{"formula": "PdNi5", "sg": "#189", "case": "Ni-site Co (Co_Ni) (next to 9 Ni and 3 Pd), 1 out of 30", "xc": "DFT (PBEsol)", "density of states within about 0.4 eV of the Fermi level [states/eV per atom]": 1.564, "spin polarisation near the Fermi level [%]": -72.12, "net spin moment of the cell [μB]": 23.75, "largest spin moment on one atom [μB]": 1.907}